DFT results

## bixbyite In2O3 (Ia-3), Sn on In's site next to Zn on In's site, charge +1, spin 1/2, on the In site with 6 O at a mean 2.19 Å and the In site with 6 O at a mean 2.19 Å, about C1 symmetry, nucleus: In with 6 O at 2.12 to 2.26 Å, 2.26 Å from the atom with the most spin
DD-PBE0 on HSE06 geometries results
remark: a lower, rearranged state exists; the isotropic part lacks core polarization
isotropic hyperfine coupling constant a_iso for ¹¹⁵In: -58.4 MHz
axial component of the ¹¹⁵In hyperfine tensor, (A∥ − a_iso)/2: -2.25 MHz